DFT results

Compound & Method & Remark & Thermochemical threshold energy at 0 K [eV] \\
\hline
gas-phase dissociative ionization e⁻ + SnMe2(CF3) → SnMe2 + CF3⁺ + 2 e⁻ & ωB97M-V//ωB97X-D3(BJ) & not checked against measurements & 10.69 \\
gas-phase dissociative ionization e⁻ + As(NMe2) → As + NMe2⁺ + 2 e⁻ & r2SCAN-D4//ωB97X-D3(BJ) & not checked against measurements; a ground state's spin is unsure; the ion is taken intact, though it has a lower isomer & 10.76 \\